Calculated properties

With optB86b-vdW, we obtain for a (001)-oriented Sn2Se3 surface in Pnma (21.4 Å film) a computed E_gap of 0.4 eV.
Calculations on MnAuAg in I4mm with MS-PBEl yield a computed E_gap of 0.0 eV.
Calculations on a (10-10)-oriented ScAgTe2 surface in P-3m1 (10.8 Å film) with hybrid DFT (HSE06) yield a computed E_gap of 1.2 eV.
Calculations on La3Mn2N5 in Immm with BEEF-vdW (remark: not the ground state) yield a computed E_gap of 0.0 eV.
With EV93, we obtain for WIr3Co2 in C2/m a computed E_gap of 0.0 eV.
With HISS, we obtain for a (11-20)-oriented RbMgRhCl6 surface in P312 (12.5 Å film) a computed E_gap of 3.4 eV.
In experiments on bulk Nb3In (Pm-3n), the band gap is 0 eV (a metal, no gap). Calculations on a (110)-oriented Nb3In surface in P4/mmm (12.0 Å film) with hybrid DFT (HSE06) yield a computed E_gap of 0.0 eV.
Calculations on the (010) surface of Cs2PdBi2 in Cmcm (22.7 Å film) with r²SCAN+D3(BJ) yield a computed E_gap of 0.7 eV.
With PBEsol+DMFT, we obtain for Ni3Co in P6_3/mmc a computed E_gap of 0.0 eV.
With HISS, we obtain for a (100)-oriented Ti5WZn2 surface in I4/mmm (9.0 Å film) a computed E_gap of 0.0 eV.
Calculations on GaB4As2P2Sb in P1 with hybrid DFT (HSE06) yield a computed E_gap of 1.5 eV.
With DFT (PBEsol), we obtain for the (11-20) surface of Zr4Sn2CN in P-3m1 (8.3 Å film) a computed E_gap of 0.0 eV.